Simulation summary

| compound | case | method | remark | stable charge state for EF from EV to EC in Si0.75Ge0.25 [e] |
|---|---|---|---|---|
| Ge on Si's site near the interface of SiO2 on Si0.75Ge0.25(001) strained to Si | site in the amorphous SiO2 film, 3.0 Å off interface 1, CN = 4 (O) | r2SCAN meta-GGA | one site in one model; shallow levels aren't counted | 0.00 |
| Sb on Si's site near the interface of pseudomorphic Si0.75Ge0.25 on Si(001) | depth 2.1 Å in Si0.75Ge0.25 from interface 1, 4 Si nearest neighbours | r2SCAN meta-GGA | one site in one model; shallow levels aren't counted | 1 |